Calculated properties

Within r2SCAN meta-GGA, FeIrSc (space group Imma) is found to have an E_form of -0.67 eV per atom.
Within r2SCAN+rVV10, Br7TcTl3 (space group Cm) is found to have a hole effective mass along [010] of 1.5 m₀, a hole effective mass at 2 degrees from the crystallographic c direction of 3.1 m₀ and a m_h* (2° from a*) of 32 m₀.
Cl5Cs2ISn2 (space group Amm2) was studied in r2SCAN+rVV10, where its electron effective mass along the b axis equals 0.098 m₀, its m_e*[100] equals 1.6 m₀ and its c-axis electron effective mass equals 1.6 m₀.
Within r2SCAN meta-GGA, CaIn2Ni (space group Cmcm) is found to have a principal component of the electric field gradient at the calcium site of 2.20 ×10²¹ V/m², a Ca quadrupolar asymmetry parameter η_Q of 0.84, a Ca quadrupolar coupling constant C_Q (absolute value) of 2.17 MHz, a highest Ca NQR frequency of 0.431 MHz, a principal component of the electric field gradient at the nickel site of -1.98 ×10²¹ V/m² and a Ni quadrupolar asymmetry parameter η_Q of 0.31.
Within r2SCAN meta-GGA, GaNi6V3 (space group P2_1/m) is found to have a per-atom electron population of the occupied V(3d) states of 4.0, an occupied V 3d band center relative to the Fermi level of -2.14 eV, a per-atom electron population of the occupied Ni(3d) states of 8.8, an occupied Ni 3d band center relative to the Fermi level of -2.31 eV, a per-atom electron population of the occupied Ga(4s) states of 1.2 and an occupied Ga 4s band center relative to the Fermi level of -7.54 eV.
MgRhIrGe (space group F-43m) was studied in r2SCAN meta-GGA, where its E_form equals -0.50 eV per atom.
BO4ScSr (space group Pnma) was studied in r2SCAN meta-GGA, where its m_e* (DOS) equals 3.3 m₀, its N_C (300 K) equals 1.5e+20 cm^-3, its ΔE to next CB equals 0.00 eV, its hole mass equals 2.4 m₀, its m*_DOS,h equals 2.8 m₀ and its valence band effective density of states N_v at 300 K equals 1.2e+20 cm^-3.
Within r2SCAN+U, MgMn2O4 (space group Imma) is found to have a ΔE_hull of 28 meV/atom and a theoretical density of 4.42 g/cc.
Within r2SCAN+SOC, Al2S4Sn (space group Cccm) is found to have a r2SCAN-calculated gap including spin-orbit effects of 2.18 eV.
IrRu2V (space group P1) was studied in r2SCAN meta-GGA, where its C24 equals -2.1 GPa, its C25 equals -7.8 GPa, its C26 equals 4.7 GPa, its C34 equals -3.9 GPa, its C35 equals -0.8 GPa and its C36 equals 6.4 GPa.
SrAu6In2Al2 (space group C2/m) was studied in r2SCAN meta-GGA, where its bulk resistivity times mean free path along the axis where the product is largest equals 21.6 ×10⁻¹⁶ Ω m².
Pd2SrZn2 (space group I4/mmm) was studied in r2SCAN meta-GGA, where its CIE L* equals 83, its a* equals -1, its CIELAB b* equals 8 and its colour coordinate C* (CIELAB) equals 8.
K3Mn2O8 (space group R-3m) was studied in r2SCAN+U, where its saturation magnetisation μ_0M_s equals 0.058 T and its spin polarization P at the Fermi energy equals 100 %.
Within r2SCAN+rVV10, C8H7CuIN3 (space group P-1) is found to have an average partial charge on copper by Bader partitioning of 0.62 e, an average partial charge on carbon by Bader partitioning of 0.36 e, an average partial charge on nitrogen by Bader partitioning of -1.31 e, an average partial charge on hydrogen by Bader partitioning of 0.15 e and an average partial charge on iodine by Bader partitioning of -0.60 e.
Within r2SCAN meta-GGA, LiYHf2N4 (space group Cmcm) is found to have a ΔE_hull of 52 meV/atom, an atomisation energy per atom of 6.47 eV per atom, a theoretical density of 9.09 g/cc and a SOC-corrected formation energy of -1.771 eV per atom.
GeIn4PoSb2 (space group I-42m) was studied in r2SCAN+rVV10, where its spectral position of the reflectivity minimum equals 440 nm and its minimum reflectance of the dip equals 38 %.